{"formula": "NiPdPtGa", "sg": "F-43m", "xc": "DFT (r2SCAN)", "avg. spin mag. moment per Ni (own + induced) [Bohr magnetons]": 0.52}
{"formula": "IrAsSe", "sg": "P2_13", "xc": "DFT (r2SCAN)", "energy above the ground-state hull [meV atom⁻¹]": 8, "cohesive energy Ec [eV per atom]": 4.78, "density [g/cc]": 10.79, "formation energy E_f calculated with spin–orbit coupling (SOC) [eV per atom]": -0.599, "experiment": "IrAsSe (pyrite-type derivative): density = 10.97 g/cm³ (298 K, X-ray density)"}